Computed values

low-density a-InGaZnO4 (ρ = 4.75 g/cm³), O atom (bonded to 1 In, 1 Ga and 1 Zn; 3.08 Å from the defect) at an O vacancy (charge 0; the missing O was bonded to 2 In and 1 Zn; nearest metals In at 2.1 Å, In at 2.2 Å, Zn at 2.5 Å, Zn at 2.8 Å and Zn at 3.6 Å) by LAK on r2SCAN geometries (remark: such values missed their lab check; a learned potential made the glass) → ¹⁷O quadrupolar coupling constant C_Q 5.12 MHz